Calculated properties

With PBE, we obtain for a BiSb3SeTe5(0 1 0) slab [#8] (8.5 Å film) a surface energy of 0.2 J m-2.